Simulation summary

compound, system, theory, remark, result
α-cristobalite SiO2(101) with 4.9 single silanols per nm², "reaction Al-O-H* + Sn(NMe2)4 → Al-O-Sn(NMe2)3* + HNMe2 (next cycle's ligand exchange; following O-H* + AlMe3 → O-AlMe2* + CH4 and then O-AlMe2* + H2O → O-AlMe(OH)* + CH4 and then O-AlMe(OH)* + H2O → O-Al(OH)2* + CH4; the grafted Al is bonded to one O and one OH of the surface), 1.63 nm² cell", HSE06-D3(BJ)//r2SCAN+rVV10, the starting surface has a lower form, "theoretical thin-slab band gap including surface states before the reaction 7.22 eV; pre-reaction HOMO level of the slab relative to E_vac -8.48 eV; E_LUMO of the slab vs. vacuum (before the step) -1.26 eV; theoretical thin-slab band gap including surface states at the transition state 4.44 eV; theoretical E_gap (thin slab, incl. surface states, after reaction, any gas product removed) 4.47 eV; position of the slab's highest filled level on the vacuum scale following the reaction and release of any volatile product -6.14 eV"
"NH2/NH-terminated β-Si3N4(0001) (6.0 NH2/nm², 6.0 NH/nm²)", "etch step (*N)2ZrF2 + HF(g) → (*N)ZrF3 + *NH (HF breaking the Zr-N back bond; once the site has reacted with 1 HF; Zr in place of the reacting Si atom; the site also has a dative bond to *NH; the site also has a dative bond to *NH2), supercell cross-section 1.50 nm²", HSE06-D3(BJ)//r2SCAN+rVV10, -, "theoretical band gap of the thin slab before the reaction step, including surface states 4.49 eV; E_HOMO (slab, before reaction, vs. vacuum) -5.35 eV; energy of the lowest unoccupied state of the initial slab, referenced to vacuum -0.86 eV; theoretical HOMO–LUMO gap of the thin slab with the reaction products adsorbed, including surface states 4.68 eV"
"Ge(110), with one H on each top Ge atom", "etch step (*Ge)(*GeH)Ge(OH)2 + H2O(g) + H2O(g) → (*Ge)Ge(OH)3 + *GeH2 + H2O(g) (H2O breaking the Ge-Ge chain bond, with a second H2O as the proton's relay; once the site has reacted with 1 H2O), 1.36 nm² cell", HSE06-D3(BJ)//r2SCAN+rVV10, "its k-points omit Γ, so the gap may be too wide; the saddle covers only a later part of the step", "theoretical band gap of the thin slab at the transition state, including surface states 1.70 eV"